Calculated properties

gaseous Hf(OMe)4(py), name: tetramethoxo(pyridine)hafnium by PBE0-D3(BJ)//ωB97X-D3(BJ) (remark: not checked against measurements) → vertical IE 8.48 eV, ionization energy (adiabatic) 7.74 eV, adiabatic electron affinity 0.56 eV, VDE of the anion 1.10 eV
gaseous [AlI3]2, name: aluminium triiodide dimer by CCSD(T)//ωB97X-D3(BJ) → vertical IE 9.23 eV
gaseous W(CO)4(NCMe), name: (acetonitrile)tetracarbonyltungsten by PBE0-D3(BJ)//ωB97X-D3(BJ) (remark: not checked against measurements) → vertical IE 7.94 eV, ionization energy (adiabatic) 7.22 eV, vertical first electron affinity 0.95 eV, VDE of the anion 2.19 eV
gaseous Ti(NMe2)2, name: bis(dimethylamido)titanium by CCSD(T)//ωB97X-D3(BJ) (remark: not checked against measurements) → vertical IE 5.82 eV, ionization energy (adiabatic) 5.75 eV, vertical first electron affinity 0.34 eV
gaseous Si(OMe)3(dmae), name: (2-dimethylaminoethoxy)trimethoxysilane by B2GP-PLYP-D3(BJ)//ωB97X-D3(BJ) (remark: not checked against measurements) → vertical IE 8.15 eV, ionization energy (adiabatic) 7.23 eV
gaseous Ti(NMe2)3(SMe), name: tris(dimethylamido)(methanethiolato)titanium by B2GP-PLYP-D3(BJ)//ωB97X-D3(BJ) (remark: not checked against measurements) → vertical IE 7.58 eV, ionization energy (adiabatic) 7.06 eV, adiabatic electron affinity 0.44 eV, VDE of the anion 0.92 eV
gaseous NbF4(OiPr), name: tetrafluoro(isopropoxo)niobium by ωB97M-V//ωB97X-D3(BJ) (remark: not checked against measurements) → vertical IE 11.81 eV, vertical first electron affinity 0.60 eV, adiabatic electron affinity 1.57 eV, VDE of the anion 2.27 eV
gaseous Ti(SiH3)(NMe2)3, name: tris(dimethylamido)(silyl)titanium by PBE0-D3(BJ)//ωB97X-D3(BJ) (remark: not checked against measurements) → vertical IE 7.72 eV, adiabatic ionization potential with rearrangement of the cation 5.99 eV, adiabatic electron affinity 0.81 eV, VDE of the anion 1.38 eV
gaseous La(NCO)3, name: tris(isocyanato)lanthanum by PBE0-D3(BJ)//ωB97X-D3(BJ) (remark: not checked against measurements) → vertical IE 9.92 eV, ionization energy (adiabatic) 9.49 eV, vertical first electron affinity 1.53 eV, adiabatic electron affinity 1.61 eV, VDE of the anion 1.88 eV
gaseous Mo(CO)5(SMe2), name: pentacarbonyl(dimethyl sulfide)molybdenum by ωB97M-V//ωB97X-D3(BJ) (remark: not checked against measurements) → vertical IE 7.46 eV, vertical first electron affinity 0.02 eV, adiabatic electron affinity (AEA) with the anion as a loose complex of fragments 0.67 eV, anion VDE (anion is a weakly bound complex of fragments) 2.20 eV